Simulation summary

| Compound | Space group | Functional | Result |
|---|---|---|---|
| MgAg₂Au₂ | C2/m | r2SCAN | bare intraband plasma frequency ħω_p 8.12 eV; lowest of the three principal unscreened plasma energies 7.74 eV; −ε′/ε″ (633 nm) 2.9; opaque-surface solar absorptance α_sol 19 %; daylight transmittance of a 10 nm film 46 %; width of the energy range where the principal components of Re ε differ in sign 0.00 eV |
| Co₂PdSe₆ | C2/m | r2SCAN+rVV10 | Fermi-level density of states 0.33 per eV per atom |
| K2LaSmS4 | P2/m | r2SCAN+rVV10 | V/N 28 Å³/atom |
| CaAlF5 | Immm | r2SCAN shifted to the HSE06 gap | index of refraction for a-polarized light (589 nm) 1.38; refractive index along the b axis at 589 nm 1.37; refractive index for 589 nm light polarised parallel to the c-axis 1.38 |
| MnCrN₂ | P6₃/mmc | r2SCAN | magnetization M 0.0 Bohr magnetons per atom |
| Zr₂Ti₄Co₃C₃ | C2/c | r2SCAN | maximum ρλ over the transport axes 109 ×10⁻¹⁶ Ω m² |
| C₄H₁₂Cl₄N₂Pt | Cmce | r2SCAN+rVV10 | theoretical Eg^dir 2.47 eV; theoretical band gap with SOC 2.22 eV |
| ordered SrAu₂In₀.₅Al₁.₅ | P4̄m2 | r2SCAN | bare intraband plasma frequency ħω_p 5.02 eV; lowest of the three principal unscreened plasma energies 3.18 eV; lowest volume plasmon energy Ep 8.36 eV; −ε′/ε″ (633 nm) 0.62; opaque-surface solar absorptance α_sol 28 %; daylight transmittance of a 10 nm film 27 % |
| FrAgGeF₆ | P312 | r2SCAN | F 2p PDOS per atom integrated over occupied states 5.6; fluorine 2p band centre (filled states only, valence band top at zero) -3.77 eV |
| In₃SnTe₄ | I4/mmm | r2SCAN+rVV10 | partial DOS of In 5s states at EF per eV and In atom 0.34; partial DOS of In 5p states at EF per eV and In atom 0.15; partial DOS of Sn 5s states at EF per eV and Sn atom 0.049; partial DOS of Sn 5p states at EF per eV and Sn atom 0.21; partial DOS of Te 5s states at EF per eV and Te atom 0.019; partial DOS of Te 5p states at EF per eV and Te atom 0.32 |
| Sr₂BN₂H | Pnma | r2SCAN | mean atoms-in-molecules (AIM) charge on Sr 1.54 e; mean atoms-in-molecules (AIM) charge on B 2.07 e; mean atoms-in-molecules (AIM) charge on N -2.20 e; mean atoms-in-molecules (AIM) charge on H -0.76 e |
| C₁₃H₈ClNO₃ | P1̄ | r2SCAN+rVV10 | ΔE_hull 390 meV per atom; crystal binding energy relative to isolated atoms 5.24 eV/atom; ρ 1.61 g/cm^3 |
| Sr₂NiF₆ | P4₂/mnm | r2SCAN+U | ΔE_hull 118 meV per atom; ρ 3.96 g/cm^3 |
| C₉H₁₂N₄O | P2₁ | r2SCAN+rVV10 | ΔE_hull 177 meV per atom; crystal binding energy relative to isolated atoms 4.74 eV/atom; ρ 1.40 g/cm^3 |
| MoP₂O₇ | P2₁ | r2SCAN+U | mean atoms-in-molecules (AIM) charge on Mo 2.55 e; mean atoms-in-molecules (AIM) charge on P 3.90 e; mean atoms-in-molecules (AIM) charge on O -1.48 e |
| Mo₃S₇Cl₄ | P2₁/c | r2SCAN with spin–orbit coupling | hole-band spin splitting 0.00 meV; spin-splitting coefficient αVB 0.00 eV Å; magnitude of the conduction-band spin splitting 0.00 meV; spin-splitting strength α in the conduction band 0.00 eV Å |
| Sc₂HfIr₂ | P3̄m1 | r2SCAN | real part of the dielectric constant at a wavelength of 633 nm 13; imaginary part of the relative permittivity at 633 nm 23 |
| Na₄Au₂BiAs | Amm2 | r2SCAN | mean Bader basin volume V_Bader of Na 10.5 Å³; mean Bader basin volume V_Bader of Au 33.3 Å³; mean Bader basin volume V_Bader of Bi 49.0 Å³; mean Bader basin volume V_Bader of As 39.3 Å³ |
| Pd₆PtBi | P4/mmm | r2SCAN | shear modulus 35.8 GPa; Young modulus 100 GPa; Poisson's coefficient ν 0.40; ρ 13.5 g/cm^3; B 172 GPa; universal anisotropy index A^U 2.3 |
| Rb₄CdF₆ | R3̄c | r2SCAN | effective hole mass parallel to the ab plane 26 m0; hole eff. mass (c direction) 26 m0 |
| C₂H₇N₄SBr | P1̄ | r2SCAN+rVV10 | zz component of the S electric-field-gradient tensor in its principal axis system 21.1 ×10²¹ V/m²; S quadrupolar asymmetry parameter ηQ 0.60; magnitude of the S quadrupole coupling constant 35.5 MHz; max. NQR freq. (S) 18.8 MHz; zz component of the Br electric-field-gradient tensor in its principal axis system -5.93 ×10²¹ V/m²; Br quadrupolar asymmetry parameter ηQ 0.24 |
| CuNb₂Se₄ | P3m1 | r2SCAN+rVV10 | V/N 20 Å³/atom |
| YInSe3 | R3m | r2SCAN+rVV10 | zz component of the Y electric-field-gradient tensor in its principal axis system 1.93 ×10²¹ V/m²; Y quadrupolar asymmetry parameter ηQ 0.00; zz component of the In electric-field-gradient tensor in its principal axis system -4.65 ×10²¹ V/m²; In quadrupolar asymmetry parameter ηQ 0.00; magnitude of the In quadrupole coupling constant 86.7 MHz; max. NQR freq. (In) 14.5 MHz |
| vanadium(II) bromide (VBr₂) | R3̄m | HSE06 | size of the largest magnetic moment inside any vanadium atomic sphere 2.58 μ_B |